Computed values

Crystal & Symmetry & System & Method & Remark & Result \\
\hline
2H-MoSe2 & P63/mmc & interstitial Ag & DFT-HSE06 & a lower state may be missing; a further charge may be stable; this method missed its lab check & most positive stable charge state 1 e; lowest thermodynamically stable charge state 0.00 e \\
aqueous-phase Ga–O bond breaking by the HF2⁻ anion in gallium silicate modeled by the Ga(OH)2(H2O)-OSi(OH)3 cluster & - & 3 additional explicit waters, etchant concentration 1 mol/L, via initial coordination of the entering group to the metal & r²SCAN-D4/SMD//B3LYP-D4 & this method missed its lab check; includes the metal's uptake of water; the metal may hold too few waters; forms with a further bridge, which can be much lower, were left out & free energy of the H-transfer transition state TS3 relative to the isolated reactants at 25 °C -36.7 kJ mol⁻¹ \\
O_i near the a-HfO2/a-InGaZnO4 interface & - & 0.7 Å inward from interface 1 in amorphous InGaZnO4, bonded to 1 In + 1 O at q = +1 and to 1 Ga + 1 In + 1 Zn at q = -2 & TASK & one site in one model; shallow levels aren't counted; includes a wider rearrangement of the stack; the defect moves or rebonds away from this site; its depth differs with its charge & stable charge state q at EF = EV (amorphous InGaZnO4) 1 e; charge state of lowest formation energy at the conduction band minimum of amorphous InGaZnO4 -2 e \\
F-passivated 2×1 Si(100) surface with each dimer atom capped by a single F & - & one impact of a neutral 25 eV Ne atom, normal incidence, impact parameter 1.31 Å to Si (2.5 Å below the top) and 0.63 Å to another Si (3.9 Å below the top), slab at 0 K, depths below the host's highest atom, negative above it & r²SCAN molecular dynamics & one trajectory, not a mean & increase in potential energy at t = 532.7 fs 9.83 eV \\
single N atom inserted into amorphous TaC & - & averaged over structural models, half occupation of the deepest site at equilibrium with ideal-gas N2 & RPBE on rescaled r²SCAN geometries & not checked against measurements; the glass itself settled at a site, which makes this unsure; a cell of the glass isn't fully settled; a most stable site has a host atom moved to another place, and a lower one may have been missed; a site's energy may be too low, if the glass itself settled; a learned potential made the glass & log10 of the gas pressure in bar at 25 °C -35.9; log10 of the gas pressure in bar at 100 °C -26.9; log10 of the gas pressure in bar at 400 °C -11.0 \\
TiO2(001) (anatase, hydroxylated, terminal OH at 4.7 nm⁻²) & - & S atom (in CH3O3S; bonded to 3 O and C) of the adsorbed product of the step OH* + MeSO3H → O3SMe* + H2O, adsorption density 0.78 nm⁻² & r²SCAN ΔSCF on r²SCAN+rVV10 geometries & its lab check passed, but had no case like this; the real surface's full reconstruction is left out; the product may have lower forms & binding energy Eb of the sulfur 2p3/2 level with respect to the vacuum level of the surface without adsorbates (calibrated to one measured line) 174.11 eV \\
Ti diffusion along the coincidence interface of Rh(111) with Si-terminated 3C-SiC(111) & - & matched at 4:3 surface cells, rotated by 30°, SiC strained by 0.7% and 0.7% & RPBE & the same calculation in r2SCAN missed its lab check; an idealized interface & segregation energy relative to the most stable site in bulk Rh (negative = favourable) -0.11 eV \\
amorphous In-Zn mixed oxide with a molar In-to-Zn ratio of 5:1 & - & In atom (bonded to 6 O; 3.86 Å from the defect) at interstitial H (charge -1; as a hydroxyl; nearest metals Zn at 2.5 Å, Zn at 2.6 Å, In at 2.7 Å, In at 2.7 Å and In at 2.8 Å) & LAK on r²SCAN geometries & such values missed their lab check, which had only other elements; a learned potential made the glass; it may ionize in a larger cell; metals trap two of the electrons, and in HSE06 such forms are almost never as stable as charge +1 & C_Q(¹¹⁵In) 134 MHz \\
cubic yttrium oxide & Ia-3, #206 & pair made of a H interstitial defect and Y-site Ca (H_i–Ca_Y), charge 0, on the Y site with 6 O at 2.28 Å, atom: Y with 6 O at 2.23 to 2.34 Å and 1 H at 2.36 Å, 2.4 Å from the defect & PBEsol ΔSCF on r²SCAN geometries & such values missed their lab check, which had only other elements & Y 3d XPS chemical shift vs. the equivalent site in the defect-free crystal 0.06 eV; Y 3d core-level shift with respect to the site-averaged pristine bulk value 0.03 eV \\
zircon (ZrSiO4) & - & Si-site Cd (Cd_Si) & r²SCAN with HSE06 band edges & the host's gap may be too narrow; the carriers probably lie mostly on the host's atoms & ε(2+/1+) − Ev 0.88 eV; Ec − ε(2+/1+) 5.57 eV; ε(1+/1−) − Ev 1.84 eV; Ec − ε(1+/1−) 4.61 eV \\
hydroxylated wz-ZnO(0001) (5.6 μ-OH nm⁻²) & - & surface O atom (bonded to 2 H and Zn; donating an H bond to Cl, donating 2 H bonds to O; 0.6 Å above the adsorbate-free surface's top heavy atom) beside reacted Cl2 (split into Cl (on Zn) and Cl (on O and Zn)), adsorption density 0.92 nm⁻² & PBEsol ΔSCF on r²SCAN+rVV10 geometries & its lab check passed, but had no case like this; the slab has an unscreened polarization field; the slab's own field lowers the top's lines by roughly 0.2 eV against the substrate's; other products may be lower & binding energy Eb of the oxygen 1s level with respect to the vacuum level of the surface without adsorbates (calibrated to one measured line) 535.70 eV; O 1s chemical shift referenced to the substrate's own O 1s line 2.17 eV \\
an O vacancy in amorphous In-Zn oxide (In:Zn = 1:5) & - & 150-atom sample no. 6, Fermi level at the conduction band minimum, against ½O2 & HISS & a learned potential made the glass; not checked against measurements & ΔEf of the most stable configuration among the sites, q = +2 2.87 eV \\